DFT results

[WC] F₈Fe₂Mn (space group I4̄2m) (remark: not the ground state; doubtful: the result may owe much to the strain of another method's geometry): net spin moment = 1.35 Bohr magnetons per atom